Computed values

crystal & system & functional & QTAIM (Bader) charge of the reacting O atom at the transition state [e] & QTAIM (Bader) charge of the reacting H atom at the transition state [e] & QTAIM (Bader) charge of the reacting Ru atom at the transition state [e] \\
\hline
SiO$_2$(101) surface (α-cristobalite) bearing 4.9 OH/nm² as single silanols & reaction O-H* + RuCp2 → O-Ru(C5H5)* + CpH (first ligand exchange), 1.63 nm² simulation cell & r2SCAN+rVV10 & -1.57 & 0.17 & 0.78 \\